Computed values

Ta4ReWMn2 (Pmm2) / DFT (LDA) (remark: doubtful: it includes the strain energy of another functional's geometry) / ΔEf -0.20 eV/atom
ScCuSi (P63/mmc) / WC (remark: doubtful: it includes the strain energy of another functional's geometry) / ΔEf -0.67 eV/atom
InScTeSe (Pc), 2 + 2 superlattice / DFT-r2SCAN (remark: doubtful: it includes the strain energy of another functional's geometry) / ΔEf -1.17 eV/atom
ZnAuPtPd (P4/mmm), 1 + 1 superlattice / r2SCAN+rVV10 (remark: doubtful: it includes the strain energy of another functional's geometry) / ΔEf -0.31 eV/atom
Sr2AlInSn3 (C2/m), 2 + 2 superlattice / SevenNet-l3i5 (machine-learned potential) / ΔEf -0.38 eV/atom
Cu2GeSSe2 (Cmc2_1) / PBEsol+D3(BJ) (remark: doubtful: it includes the strain energy of another functional's geometry) / ΔEf -0.22 eV/atom
GaInTa2Hf2 (P2/c), 2 + 2 superlattice / PET-OMat-S (machine-learned potential) / ΔEf -0.08 eV/atom
Zr2Mn2GaGeC2 (P-6m2), 1 + 1 superlattice / DFT-r2SCAN (remark: doubtful) / ΔEf -0.39 eV/atom
Rh2MoW (P4/mmm) / DFT-r2SCAN / ΔEf -0.16 eV/atom
Lu2La2Si2O (I4/mmm) / DFT (LDA) (remark: doubtful: it includes the strain energy of another functional's geometry) / ΔEf -1.45 eV/atom
Mg2SrGe2 (I4/mmm) / PET-OMat-S (machine-learned potential) / ΔEf -0.46 eV/atom
Nb2Ti (Cmcm) / DFT-PBEsol / ΔEf 0.04 eV/atom
Ir2TiHf (P4/mmm), 1 + 1 superlattice / vdW-DF3-opt1 / ΔEf -0.88 eV/atom
PtPdV6 (P-4m2), 2 + 2 superlattice / revTPSS (remark: doubtful: it includes the strain energy of another functional's geometry) / ΔEf -0.28 eV/atom
Pt4Ti (R-3m) / SevenNet-0 (machine-learned potential) / ΔEf -0.36 eV/atom
Zr2Nb2AlGa (P4mm), 1 + 1 superlattice / DFT-PBEsol / ΔEf -0.37 eV/atom
CuRh2W (I4/mmm) / RPA@r2SCAN / ΔEf -0.14 eV/atom
SrCuGaN (P4/nmm) / DFT-r2SCAN / ΔEf -0.50 eV/atom
SnGeO4 (Cmmm) / LAK (remark: doubtful: it includes the strain energy of another functional's geometry) / ΔEf -1.91 eV/atom
AuCsTe (Cmcm) / DFT-PBEsol / ΔEf -0.63 eV/atom
AgCuCo2W2Ti2 (Pm), 2 + 2 superlattice / DFT-r2SCAN / ΔEf 0.18 eV/atom
GaZnTi (P6_3/mmc) / SOGGA / ΔEf -0.40 eV/atom
NbPtSe3Te (P3m1) / WC (remark: doubtful: it includes the strain energy of another functional's geometry) / ΔEf -0.50 eV/atom
AlNi2 (I4/mcm) / MACE-MPA-0 (machine-learned potential) / ΔEf -0.22 eV/atom
TaNbMn2Fe2 (Pmma), 2 + 2 superlattice / DFT-r2SCAN (remark: doubtful: a missing or small moment may come from starting with too little spin, or none) / ΔEf 0.16 eV/atom
HgBeSiGeAs4 (I-4), 3 + 3 superlattice / MACE-MPA-0 (machine-learned potential) / ΔEf -0.05 eV/atom
Ta2AsP (Imm2), 1 + 1 superlattice / DFT-r2SCAN / ΔEf -0.81 eV/atom
Zn4FeHf (F-43m) / DFT-r2SCAN / ΔEf -0.02 eV/atom
U2CuAuSn2 (P-6m2), 1 + 1 superlattice / rVV10 (remark: doubtful: it includes the strain energy of another functional's geometry) / ΔEf -0.11 eV/atom
Ti2Rh (I4/mmm) / DFT-PBEsol / ΔEf -0.63 eV/atom
TiSeHBr (R3m) / DFT (LDA) (remark: doubtful: it includes the strain energy of another functional's geometry) / ΔEf -1.14 eV/atom
SnSe2 (I-42d) / MACE-MPA-0+D3(BJ) (machine-learned potential) (remark: doubtful: it relaxed to a cell whose proportions differ from the given one's by over 8%) / ΔEf -0.33 eV/atom; vs lab value: SnSe2 (P-3m1): formation enthalpy -121.34 kJ/mol